Calculated properties

* F10SbTa (P-1, #2): r2SCAN+rVV10 (remark: without LO-TO splitting) highest Γ-point phonon frequency 769 cm-1
* CrO6PdTi (P4_2nm, #102): r2SCAN (remark: without LO-TO splitting) highest Γ-point phonon frequency 774 cm-1
* F6MgPt (R-3, #148): r2SCAN (remark: without LO-TO splitting) highest Γ-point phonon frequency 636 cm-1
* K2HgO2 (I4/mmm): r2SCAN (remark: without LO-TO splitting) highest Γ-point phonon frequency 621 cm-1
* mixed-valence perovskite AuCl3Cs: r2SCAN+rVV10 (remark: without LO-TO splitting) highest Γ-point phonon frequency 330 cm-1
* As4SiSnZn2 (I-42m, #121): r2SCAN (remark: without LO-TO splitting) highest Γ-point phonon frequency 407 cm-1
* Ge3Y5 (P6_3/mcm, #193): r2SCAN (remark: without LO-TO splitting) highest Γ-point phonon frequency 211 cm-1
* Dy3FeGaS7 (P6_3, #173): r2SCAN (remark: without LO-TO splitting) highest Γ-point phonon frequency 391 cm-1
* Ba4InNbO8 (Cmmm, #65): r2SCAN (remark: without LO-TO splitting) highest Γ-point phonon frequency 769 cm-1
* FeTaNbO6 (P42nm): r2SCAN+U (remark: has imaginary modes; without LO-TO splitting) highest Γ-point phonon frequency 875 cm-1
* C3Cs2O9Sr2 (I2_13, #199): r2SCAN (remark: without LO-TO splitting) highest Γ-point phonon frequency 1487 cm-1
* AgGeP3Si (Cm, #8): r2SCAN (remark: without LO-TO splitting) highest Γ-point phonon frequency 503 cm-1